Calculated properties

Crystal & Method & Closest Nb-Nb approach [Å] \\
\hline
bcc niobium (552)/(112) grain boundary (Σ3, asymmetric tilt about [1-10]) & r²SCAN & 2.45 \\